{"compound": "Mg3Pb4S7", "space_group": "R-3m", "system": "at 3 GPa", "method": "PBEsol", "atomic volume [Å³/atom]": 21.1}
{"compound": "Al5Ta", "space_group": "R32", "method": "PBEsol", "atomic volume [Å³/atom]": 16.0}
{"compound": "AgAsNi2O6", "space_group": "R3", "system": "ferromagnetically ordered", "method": "PBEsol", "atomic volume [Å³/atom]": 10.1}
{"compound": "CaHfO6Sc2", "space_group": "P4/mmm", "method": "MACE-MPA-0+D3(BJ) (machine-learned potential)", "atomic volume [Å³/atom]": 12.5}
{"compound": "BiP2Y3", "space_group": "P-3m1", "method": "PET-OMat-S (machine-learned potential)", "atomic volume [Å³/atom]": 25.4}
{"compound": "AlHfLaO5", "space_group": "C2/c", "method": "LAK", "atomic volume [Å³/atom]": 13.4}
{"compound": "Ba3CaCo2O8", "space_group": "P-3m1", "method": "r2SCAN", "remark": "not the ground state", "atomic volume [Å³/atom]": 16.2}
{"compound": "Co4Nb2Pt3", "space_group": "P-3m1", "method": "r2SCAN", "remark": "doubtful", "atomic volume [Å³/atom]": 14.1}